compound, space group, case, method, remark, result
1T-TiTe2, -, -, PBE+D3(BJ), doubtful, c-axis unscreened plasma energy 2.280 eV
tetragonal Co3Mn, "P4/mmm, no. 123", -, DFT-PBEsol, -, c-axis unscreened plasma energy 4.027 eV; orientation-averaged ρλ product 8.466 10⁻¹⁶ Ω m²; ρ_0λ within the basal plane 7.124 10⁻¹⁶ Ω m²; c-axis resistivity scaling figure of merit (ρ_0λ) 13.59 10⁻¹⁶ Ω m²
hexagonal PdFe2Mn, "P-6m2, no. 187", at the lattice parameters of MnFe2Co, DFT-PBE, -, c-axis unscreened plasma energy 3.876 eV; orientation-averaged ρλ product 5.732 10⁻¹⁶ Ω m²; ρ_0λ within the basal plane 4.765 10⁻¹⁶ Ω m²; c-axis resistivity scaling figure of merit (ρ_0λ) 9.645 10⁻¹⁶ Ω m²
tetragonal NiCo2Fe, "P4mm, no. 99", -, DFT-PBE, -, c-axis unscreened plasma energy 5.583 eV; orientation-averaged ρλ product 7.216 10⁻¹⁶ Ω m²; ρ_0λ within the basal plane 6.230 10⁻¹⁶ Ω m²; c-axis resistivity scaling figure of merit (ρ_0λ) 10.56 10⁻¹⁶ Ω m²
CoCuAl, P3m1, -, DFT-PBE, -, c-axis unscreened plasma energy 5.570 eV; orientation-averaged ρλ product 10.97 10⁻¹⁶ Ω m²; ρ_0λ within the basal plane 11.19 10⁻¹⁶ Ω m²; c-axis resistivity scaling figure of merit (ρ_0λ) 10.56 10⁻¹⁶ Ω m²
tetragonal Al2CuCoRu2, "P4/mmm, no. 123", -, DFT-PBE, doubtful, c-axis unscreened plasma energy 3.331 eV
TaSrSe2, P-6m2, -, DFT-PBEsol, doubtful, c-axis unscreened plasma energy 0.746 eV; c-axis resistivity scaling figure of merit (ρ_0λ) 274.1 10⁻¹⁶ Ω m²
tetragonal CoFeMn, "I4mm, no. 107", -, DFT-PBE, doubtful, c-axis unscreened plasma energy 4.410 eV; orientation-averaged ρλ product 5.176 10⁻¹⁶ Ω m²; ρ_0λ within the basal plane 4.432 10⁻¹⁶ Ω m²; c-axis resistivity scaling figure of merit (ρ_0λ) 7.789 10⁻¹⁶ Ω m²
tetragonal CoRuTaTi, "P4mm, no. 99", -, DFT-PBE, -, c-axis unscreened plasma energy 3.921 eV; orientation-averaged ρλ product 12.60 10⁻¹⁶ Ω m²; ρ_0λ within the basal plane 12.31 10⁻¹⁶ Ω m²; c-axis resistivity scaling figure of merit (ρ_0λ) 13.21 10⁻¹⁶ Ω m²
L10 PtFe, "P4/mmm, no. 123", at a pressure of 5 GPa, DFT-PBE, -, c-axis unscreened plasma energy 6.054 eV; orientation-averaged ρλ product 7.696 10⁻¹⁶ Ω m²; ρ_0λ within the basal plane 6.820 10⁻¹⁶ Ω m²; c-axis resistivity scaling figure of merit (ρ_0λ) 10.36 10⁻¹⁶ Ω m²
hexagonal PdCo3, "P-6m2, no. 187", -, DFT-PBEsol, -, c-axis unscreened plasma energy 5.450 eV; orientation-averaged ρλ product 6.942 10⁻¹⁶ Ω m²; ρ_0λ within the basal plane 6.698 10⁻¹⁶ Ω m²; c-axis resistivity scaling figure of merit (ρ_0λ) 7.487 10⁻¹⁶ Ω m²
TiCoPtAl, P4mm, -, DFT-PBEsol, doubtful, c-axis unscreened plasma energy 2.481 eV; c-axis resistivity scaling figure of merit (ρ_0λ) 32.17 10⁻¹⁶ Ω m²